Computed values

At the HSE06 level, interstitial O near the interface of SiO2 on Si(111) (6.2 Å into the amorphous SiO2 from interface 1, bonded to 2 Si at charge 0, bonded to 2 Si at charge -2, Fermi level at the VBM of Si, against O2 molecules) (remark: one site in one model; the defect moves or rebonds away from this site; not checked against measurements) shows a formation energy (q = 0) of 1.63 eV.
According to r2SCAN, P-substituted CdTe (F-43m, 1.56% P occupancy on the Te site, 2.3×10²⁰ cm⁻³) (neutral dopants in a periodic supercell, lattice constants fixed at the undoped r2SCAN+rVV10 values, without SOC) (remark: not checked against measurements) has an Ω_cell × rms hole–dopant matrix element M_kk′ for k and k′ 0.42 Å⁻¹ apart at 0.12 eV from the band edge of 44 eV Å³.
According to PBEsol, W diffusion along the Σ17 (530)[001] symmetric tilt grain boundary in bcc Mo (remark: the same calculation in r2SCAN missed its lab check) has an activation energy for diffusion along [001] (including any defect formation energy) of 2.68 eV and an activation energy for diffusion along [3-50] (including any defect formation energy) of 3.08 eV.
At the rev-vdW-DF2 + harmonic transition-state theory level, P in-diffusion at Si/Ti-terminated Ti5Si3(0001) (P areal density 2.1 nm⁻², from the energetically preferred site in the top 2.15 Å to that 2.15–4.3 Å below the surface) (remark: not checked against measurements) shows a log₁₀[k(200 °C)/s⁻¹] of -23.3, a log₁₀[k(300 °C)/s⁻¹] of -17.0 and a log₁₀[k(400 °C)/s⁻¹] of -12.5.
According to r2SCAN, interstitial H in amorphous Ga-Sn-Zn oxide (Ga:Sn:Zn = 1:2:4) (remark: a learned potential made the glass; not checked against measurements; the RPA puts such levels lower in energy) has a SD of the (+1/-1) CTL over sites of 0.22 eV, a SD of the (+1/-1) CTL over sites, with any downhill hop taken in both charge states of 0.22 eV and a standard deviation σ of the site-resolved (+1/-1) charge-state transition levels (hydride centers only at charge -1) of 0.17 eV.
According to rev-vdW-DF2//r2SCAN+rVV10, the reaction HF(g) → HF(surface, split or whole) on initially clean anatase TiO2(001) after adsorption of 5.5 HF/nm² (in-plane supercell area: 1.28 nm2) (remark: not checked against measurements; a rebuilt layer, which a real surface needn't reach; the starting surface has a lower form) has a coverage-averaged reaction energy, 0 → this coverage of -1.61 eV and a mean reaction energy between 3.1 nm⁻² and this coverage of -1.07 eV.
According to harmonic transition-state theory on r2SCAN+rVV10//rev-vdW-DF2, the SiH2I2* → SiH2I* + I* step on Ni-terminated δ-Ni2Si (100) (indexed with b < a < c) bearing a precoverage of 22.9 Ni per square nanometre (periodic surface cell of 1.05 square nanometres) (remark: the same calculation in rev-vdW-DF2 missed its lab check on clean surfaces' barriers; may include the slab's own magnetism; an adsorbed state may be short-lived; the saddle is mainly another motion than the bond's breaking; further bonds break past the saddle) has a log₁₀(k_−1/s⁻¹), reverse step, per site with θ = 1 for each reacting adsorbate, T = 300 °C of -11.8.
According to r2SCAN, a Zn atom (bonded to 3 O; to 4 O without the defect; 2.32 Å from the defect) at an O vacancy (charge 0; the missing O was bonded to 1 In and 2 Zn; nearest metals Zn at 1.7 Å, In at 1.8 Å, Zn at 2.3 Å, Zn at 3.4 Å and Zn at 3.5 Å) in indium zinc oxide (amorphous, 1 In per 1 Zn) (remark: such values missed their lab check; a learned potential made the glass; the structure isn't a minimum in HSE06) has a ⁶⁷Zn NQCC (C_Q) of 45.1 MHz and an asymmetry parameter of the nuclear quadrupole interaction of 0.45.
According to HSE06, a tungsten atom occupying a hafnium lattice site in ordered Hf0.5Zr0.5O2 in Pc (polar orthorhombic phase, Hf and Zr in alternate (001) planes, charge +1, spin 1/2, about C1 symmetry, nucleus: Zr with 7 O at 2.03 to 2.28 Å, 3.49 Å from the atom with the most spin) (remark: hardly checked against measurements for such a metal; the isotropic part lacks core polarization) has a ⁹¹Zr anisotropic hyperfine coupling constant b (A∥ = a + 2b) of -0.37 MHz.
According to r2SCAN ΔSCF on r2SCAN+rVV10 geometries, a surface O atom (bonded to H and 2 Hf, and to Ti of the adsorbate; 0.1 Å above the adsorbate-free surface's top heavy atom) beside the adsorbed product of the step O-H* + Ti(OiPr)4 → O-Ti(OiPr)3* + iPrOH on hydroxylated monoclinic HfO2(001), with 7.6 bridging OH per nm² (coverage 0.95 per nm²) (remark: its lab check passed, but had no case like this; the product may have lower forms) has an O 1s core ionization energy (relative to the vacuum level of the surface with no adsorbate, calibrated using one experimental peak) of 537.23 eV, an O 1s chemical shift referenced to the substrate's own O 1s line of 1.92 eV, an initial-state contribution to the O 1s core-level shift relative to the substrate peak of 1.05 eV and a final-state contribution to the O 1s core-level shift relative to the substrate peak of 0.87 eV.
According to rev-vdW-DF2, the band of the rock of CH3 bonded to Si (the highest in wavenumber of 3 such; 3 modes per cell) at the reacting site after the step O-H* + SiMe3(NMe2) → O-SiMe3* + HNMe2 on alpha-quartz SiO2(0001) carrying 9.7 geminal silanols per square nanometre (slab model with a cell area of 1.4 nm²) (remark: not checked against measurements; the product may have lower forms) has an infrared intensity per cell for polarization perpendicular to the surface of 97 km/mol.
According to HSE06, a phosphorus-site vacancy next to a hydrogen interstitial defect in gallium monophosphide (charge +1, spin 1/2, about Cs symmetry, nucleus: Ga with 3 P at 2.34 to 2.37 Å, with the most spin) (remark: this charge is never the stable one; the isotropic part lacks core polarization) has a smallest-magnitude principal value of the ⁶⁹Ga hyperfine tensor of 1109 MHz, an intermediate-magnitude principal value of the ⁶⁹Ga hyperfine tensor of 1113 MHz and a largest-magnitude principal value of the ⁶⁹Ga hyperfine tensor of 1323 MHz.